ZrRu2Sn (Fm-3m); DFT-r2SCAN; Poisson's ratio (Voigt–Reuss–Hill average): 0.269; polycrystalline longitudinal sound velocity: 5.943 km s⁻¹; transverse sound velocity v_t of the polycrystalline aggregate: 3.343 km s⁻¹; Debye temperature from elastic wave velocities: 433.3 K
LaEu3Po4 (Pm-3m); DFT-PBEsol; Poisson's ratio (Voigt–Reuss–Hill average): 0.263; polycrystalline longitudinal sound velocity: 2.899 km s⁻¹; transverse sound velocity v_t of the polycrystalline aggregate: 1.643 km s⁻¹; Debye temperature from elastic wave velocities: 166.2 K
Y6Al2O (Fm-3m); DFT-PBEsol; Poisson's ratio (Voigt–Reuss–Hill average): 0.242; polycrystalline longitudinal sound velocity: 5.110 km s⁻¹; transverse sound velocity v_t of the polycrystalline aggregate: 2.979 km s⁻¹; Debye temperature from elastic wave velocities: 343.7 K
InB3N4 (P-43m); DFT-PBEsol; Poisson's ratio (Voigt–Reuss–Hill average): 0.271; calculated Vickers hardness (empirical relation): 22.70 GPa; polycrystalline longitudinal sound velocity: 9.498 km s⁻¹; transverse sound velocity v_t of the polycrystalline aggregate: 5.327 km s⁻¹; Debye temperature from elastic wave velocities: 883.8 K